Computed values

Compound, Symmetry, Functional, Remark, Result
La2C2As4ClF, Pm, N12, -, formation energy from the elements -0.60 eV atom⁻¹
MnS, P63mc, PBEsol+DMFT, not the ground state, largest persistent d-electron local moment in the paramagnet 4.804 μB; highest instantaneous on-site magnetic moment of the d electrons 4.824 μB